DFT-r2SCAN predicts that F_O in low-density a-InGaZnO4 (5.24 g/cm³) (at E_F = E_CBM, against ½F2 and ½O2) (remark: a learned potential made the glass; not checked against measurements) has a site-to-site variation (standard deviation) of ΔH_f for the defect with charge +1 of 0.29 eV.

DFT-r2SCAN predicts that hydrogen interstitial near the heterointerface of an amorphous Al2O3 film on amorphous In3GaZn2O8 (on the a-In3GaZn2O8 side, 3.3 Å from interface 2, bonds: 1 O at charge +1, 1 In and 1 Zn at charge -1) (remark: one site in one model; one charge is only metastable; the glass itself may hold the carrier; the same calculation in HSE06 missed its lab check) has a (+1/-1) charge transition level above the VBM of amorphous In3GaZn2O8 of 1.90 eV.

binary-encounter-Bethe (BEB) theory on Hartree-Fock orbitals with an ωB97M-V threshold predicts that gaseous PH2F (name: fluorophosphine) (remark: not checked against measurements) has an ionization rate constant K_iz for Maxwellian electrons at T_e = 2 eV of 1e-16 m³/s, an ionization rate constant K_iz for Maxwellian electrons at T_e = 3 eV of 8.6e-16 m³/s, an ionization rate constant K_iz for Maxwellian electrons at T_e = 5 eV of 5.7e-15 m³/s and an ionization rate constant K_iz for Maxwellian electrons at T_e = 10 eV of 3.1e-14 m³/s.

DFT-r2SCAN predicts that an O atom (bonded to 4 Zn; to 5 Zn without the defect; 2.54 Å from the defect) at an O vacancy holding one H (charge +1; as H on metal; the missing O was bonded to 4 Zn; nearest metals Zn at 2.0 Å, Zn at 2.1 Å, Zn at 2.2 Å, Zn at 2.6 Å and Zn at 3.6 Å) in non-crystalline In-Zn oxide of metal composition In:Zn = 1:5 (remark: such values missed their lab check; a learned potential made the glass; includes a lasting rearrangement of the glass) has a C_Q (e²qQ/h) of ¹⁷O of 5.99 MHz and an EFG asymmetry parameter η of 0.38.

B3LYP-D4/C-PCM with 12 explicit outer waters predicts that the neutral complex [Zr(C2H3O2)2(OH)2(H2O)] in water (pentagonal bipyramidal, singlet, ligand bound by 4 carboxyl O; ligand, in any protonation state: acetate) has an average bond distance between Zr and the carboxyl O of the ligand of 2.301 angstrom, a mean Zr–O(hydroxo) distance of 1.980 angstrom, a mean bond length ⟨Zr–O_w⟩ of 2.270 angstrom, a number of H-bonds donated by the solute to the outer waters of 4 and a H-bond count with outer waters (solute as acceptor) of 5.

r²SCAN+rVV10 predicts that S-covered Cu(110) at a coverage of 8.4 S atoms/nm², starting from the clean surface (0.72 nm² surface cell) (remark: a rebuilt layer, which a real surface needn't reach) has a back bonds broken per computational cell of 14.

HSE06-D3(BJ)//r²SCAN+rVV10 gives the reaction N-GaMe2* + H → N-GaMe* + CH4 (ligand's removal by a hydrogen atom; following N-H* + GaMe3 → N-GaMe2* + CH4; the grafted Ga is bonded to one N and one NH2 of the surface) on GaN(10-10) surface with every top-layer Ga capped by one NH2 and every top-layer N capped by one H (0.99 nm² surface cell) (remark: not checked against measurements; that state lies past the path's highest saddle) an E_ads before reaction (negative = bound) of -0.02 eV.

LAK on r²SCAN geometries predicts that an O atom (bonded to 1 In and 3 Ga; to 3 Ga without the defect; 2.45 Å from the defect) at an O vacancy holding one H (charge -1; as H on metal; the missing O was bonded to 2 In and 1 Ga; nearest metals Ga at 1.8 Å, In at 1.8 Å, In at 2.0 Å, Ga at 3.2 Å and Ga at 3.2 Å) in amorphous In-Ga-Zn oxide (In:Ga:Zn = 1:3:2) (remark: such values missed their lab check; a learned potential made the glass; it may ionize in a larger cell; metals trap two of the electrons, and in HSE06 such forms are almost never as stable as charge +1) has a C_Q (e²qQ/h) of ¹⁷O of 3.45 MHz.

optB88-vdW//r²SCAN+rVV10 gives the reaction Ge2H6 → GeH3* + GeH3* on buckled-dimer p(2×2) phase of the clean (100) face of germanium (1.28 nm² supercell) (remark: r2SCAN+rVV10 missed its lab check on barriers; a lower path may exist) a barrier height measured from the adsorbed state of 0.92 eV and an E_TS relative to the separated reactants of 0.32 eV.

r²SCAN+rVV10 predicts that the reaction O-H* + MoCp2H2 → O-MoH(C5H5)2* + H2 (MoCp2H2 = bis(cyclopentadienyl)dihydridomolybdenum) on TiN(111), with a full layer of O in the places of the next N, and H on one O in three (0.93 nm² cell) (remark: this method missed its lab check on barriers; from a constrained structure, not a true saddle) has a barrier height measured from the adsorbed state of 1.25 eV and an E_TS relative to the separated reactants of 0.15 eV.

binary-encounter-Bethe (BEB) theory on Hartree-Fock orbitals with an ωB97M-V threshold gives gaseous TeH(NEtMe) (name: (ethylmethylamido)hydridotellurium) (remark: not checked against measurements) a total EI cross section (10 eV) of 0.585 Å², a total EI cross section (12 eV) of 1.52 Å², a total EI cross section (15 eV) of 3.25 Å², a total EI cross section (20 eV) of 6.66 Å², a total EI cross section (30 eV) of 11.5 Å² and a total EI cross section (50 eV) of 15.1 Å².

ωB97M-V//r²SCAN+rVV10 gives the etch reaction LiF(s) + HNMe2(g) → Li(NMe2)(g) + HF(g) of LiF bulk phase (space group Fm-3m) (remark: only r2SCAN+rVV10 has a lab check's verdict) an overall reaction energy, normalised to the number of atoms removed of 4.66 eV.